Calculated properties

Al₂CuSe₃I [Cm], under an applied pressure of 8 GPa by HSE12s+SOC => theoretical E_g 2.40 eV
Hf2ZrMoC4 [Pmmm], on the lattice of Ti2ZrMoC4 by HISS => theoretical E_g 0.00 eV
Tl₂CsI₃ [P3̄m1], lattice parameters set to CsK₂I₃ values by PBEsol => theoretical E_g 2.47 eV
Al₂WHf₃ [P3̄m1] by v2-sregTM => theoretical E_g 0.00 eV